DFT results

r²SCAN run on tetragonal KAlTe2 (I-4m2) finished: E_form = -0.90 eV/atom
r²SCAN run on orthorhombic EuGa2 (Immm) finished: E_form = -0.61 eV/atom
r²SCAN run on monoclinic CsAlF4 (C2/c) finished: E_form = -3.63 eV/atom
r2SCAN+rVV10 run on tetragonal YBi2O4Br (P4/mmm) finished: density = 7.90 g cm⁻³, formation energy ΔEcp relative to the most competing phases = -83 meV/atom, crystal binding energy relative to isolated atoms = 5.02 eV/atom